When substitutional Sb on the Ge site (Sb_Ge) in MgPt7Ge2Bi2 (Fmmm, no. 69) (on 1 of 4 sublattice sites) is calculated with PBEsol, the density of states within about 0.4 eV of the Fermi energy is 0.526 states/eV per atom.
We ran r2SCAN on RuNiCu (P3m1, no. 156) and found that its density of states within about 0.4 eV of the Fermi energy is 1.135 states/eV per atom.
We ran LDA (VWN) on TaS2 (R-3m, no. 166) and found that its density of states within about 0.4 eV of the Fermi energy is 0.473 states/eV per atom.
When VMo3Ge5Si3 (Pm, no. 6) is calculated with HISS, the density of states within about 0.4 eV of the Fermi energy is 0.194 states/eV per atom.
We ran HSE06 on substitutional Cd on the Pd site (Cd_Pd) (site 4 of 4) in Pd9ZnBi2 (P4/mmm, no. 123) (with 11.1% cadmium) and found that its density of states within about 0.4 eV of the Fermi energy is 0.369 states/eV per atom.
When the neutral Hg vacancy (V_Hg) in HgGeTe (P3m1, no. 156) (27-atom simulation cell) is calculated with r²SCAN+SOC, the density of states within about 0.4 eV of the Fermi energy is 0.142 states/eV per atom.
When Ni5Si2 (Cccm, no. 66) is calculated with HSE06, the density of states within about 0.4 eV of the Fermi energy is 0.320 states/eV per atom.
We ran LDA on Hf4Nb2Al3C3 (C2/c, no. 15) and found that its density of states within about 0.4 eV of the Fermi energy is 0.358 states/eV per atom.
We ran PBEsol on substitutional Bi on the Ta site (Bi_Ta) in TaNb3Mo (P-1, no. 2) (on 1 of 6 sublattice sites) and found that its density of states within about 0.4 eV of the Fermi energy is 0.982 states/eV per atom.
We ran HSE06 on Sc3ZnN2 (P63/mmc, no. 194) and found that its density of states within about 0.4 eV of the Fermi energy is 0.342 states/eV per atom.
When substitutional Zr on the Y site (Zr_Y) (8-fold site) in Mn5Si3-type Y5Si3 (on 1 of 20 sublattice sites) is calculated with r²SCAN-L, the density of states within about 0.4 eV of the Fermi energy is 0.646 states/eV per atom.
We ran r²SCAN+rVV10 on TaPd6Te (P4/mmm, no. 123) and found that its density of states within about 0.4 eV of the Fermi energy is 0.477 states/eV per atom.